Computed values

Ta$_{6}$MoIr (I4/mmm) was studied in DFT-r2SCAN, where its unscreened intraband plasma energy equals 5.86 eV, its lowest of the three principal unscreened plasma energies equals 4.69 eV, its lowest bulk plasmon energy equals 23.20 eV, its plasmonic figure of merit −ε′/ε″ at 633 nm equals 0.04, its opaque-surface solar absorptance α$_{sol}$ equals 38 % and its visible light transmittance of a 10 nm film equals 19 %.
CsTlNpSe$_{3}$ (P2$_{1}$/m) was studied in DFT-HSE06, where its computed bandgap energy equals 1.71 eV.